DFT results

formula & case & functional & remark & result \\
\hline
interstitial H near the SiO$_2$/Si$_{0.75}$Ge$_{0.25}$(001) interface, with Si$_{0.75}$Ge$_{0.25}$ strained to match Si & 5.6 Å inside a-SiO$_2$ from interface 1, coordinated by 1 O (q = +1) or 1 Si (q = -1) & HSE06 & one site in one model; its depth differs with its charge; this method missed its lab check & E(+1/-1) − E$_V$, with E$_V$ of Si$_{0.75}$Ge$_{0.25}$ 0.70 eV; E$_C$ − E$_t$ (+1/-1, Si$_{0.75}$Ge$_{0.25}$) 0.21 eV; E(+1/-1) − E$_V$, with E$_V$ of amorphous SiO$_2$ 4.78 eV; conduction band minimum of amorphous SiO$_2$ minus the (+1/-1) charge transition level 2.70 eV \\
Si dangling bond (backed by one Ge, one O and one Si) with added O near the interface of HfO2/SiO2 on Si0.75Ge0.25(001) strained to Si & d = 0.6 Å into Si$_{0.75}$Ge$_{0.25}$, measured from interface 1 (SiO$_2$ on the upper (001) face of Si$_{0.75}$Ge$_{0.25}$) & TASK & one site in one model; a lower structure may be missing; the passivant also bonds to other atoms; the defect moves or rebonds away from this site; the same calculation in HSE06 missed its lab check & E(+1/-1) − E$_V$, with E$_V$ of Si$_{0.75}$Ge$_{0.25}$ 0.07 eV \\
near-interface Si vacancy in a pseudomorphic Si$_{0.75}$Ge$_{0.25}$/Si(001) heterostructure & interface 1, 4.8 Å into Si$_{0.75}$Ge$_{0.25}$, 4×Si coordination & HSE06 & one site in one model; one charge is only metastable; the defect moves or rebonds away from this site; this method missed its lab check & E(+2/+1) − E$_V$, with E$_V$ of Si$_{0.75}$Ge$_{0.25}$ -0.18 eV; E$_C$ − E$_t$ (+2/+1, Si$_{0.75}$Ge$_{0.25}$) 1.09 eV; thermodynamic charge-state transition energy (+2/+1) from the top of the silicon valence band 0.08 eV; (+2/+1) charge transition level below the CBM of Si 1.04 eV \\